LuAu2 in P6/mmm, #191 by r2SCAN -> electronic DOS in a window of about ±0.2 eV centered on the Fermi energy 0.574 states/eV per atom, Fermi velocity averaged over the Fermi surface 6.169 10⁵ m/s
WMo2Ni2 in I4mm, #107 by AM05 -> electronic DOS in a window of about ±0.2 eV centered on the Fermi energy 0.379 states/eV per atom
CuPtAgAl in F-43m, #216 by LDA (VWN) -> electronic DOS in a window of about ±0.2 eV centered on the Fermi energy 0.325 states/eV per atom, Fermi velocity averaged over the Fermi surface 10.55 10⁵ m/s
TiCr4Mo2 in R-3m, #166 by r2SCAN -> electronic DOS in a window of about ±0.2 eV centered on the Fermi energy 0.519 states/eV per atom